First-principles data

- tetragonal AlB4N5 in #82, neutral aluminum antisite on the boron site (Al(B)), 30-atom cell, chemical potentials of the pure elements: WC (remark: doubtful: it includes the strain energy of another functional's geometry) formation enthalpy 1.9 eV
- monoclinic Ta2PdSe6 in #12, bismuth replacing selenium (Bi(Se)) (site 2 of 3), 1-in-18 replacement: PET-OMat-S (machine-learned potential) (remark: doubtful: it includes the strain energy of another functional's geometry) substitutional energy 1.7 eV
- hexagonal MgScPt in #189: optB88-vdW density of states N(E) averaged over approximately EF ± 0.2 eV 0.809 states/eV per atom
- BSe, neutral boron vacancy (V(B)) in a sheet, 36-atom simulation cell: HSE (remark: doubtful) total spin magnetic moment of the cell 0.000 Bohr magnetons, maximum local spin moment 0.000 Bohr magnetons